Calculations on sulfur on the phosphorus site in gallium monophosphide (GaP) (charge +1, atom: Ga with 3 P at 2.34 Å and 1 S at 2.45 Å, 2.5 Å from the defect) with r2SCAN meta-GGA yield a Bader charge of Ga (ground state) of 0.86 e and a change in the Bader charge of Ga (from the perfect crystal) of 0.06 e.

With r2SCAN meta-GGA, we obtain for cobalt on the germanium site in rutile germanium oxide (P42/mnm, no. 136) (N↑ − N↓ equivalent to 0 μB at q = -1 and 1 μB at q = -2, higher-lying local minimum at q = -2) (remark: a lower electronic state was found; one charge would lose its carrier to a band; from an extrapolated curve; such values missed their lab check) a relaxation energy (charge -2, from the geometry of charge -1) of 0.90 eV and a Huang Rhys factor (charge -2, from the geometry of charge -1) of 13.

Calculations on sulfur on the carbon site next to a silicon-on-carbon antisite defect in 4H-carborundum (4H polytype, charge 0, C1 symmetry, local vibrational mode: the highest of 3, in a phonon gap) with HSE06 at r2SCAN's lattice (remark: its lab check passed, but had no case like this) yield a harmonic wavenumber of 687 cm-1.

With HSE06 hybrid DFT, we obtain for lanthanum on the zirconium site next to an oxygen vacancy defect in zircon (ZrSiO4) (charge 0, spin 1/2, about Cs symmetry, nucleus: Zr with 8 O at 2.10 to 2.28 Å, 3.64 Å from the atom with the most spin) (remark: this charge is never the stable one; the isotropic part is numerically unsure by about 3 MHz; the isotropic part lacks core polarization) an isotropic ⁹¹Zr hyperfine coupling a of -15.9 MHz.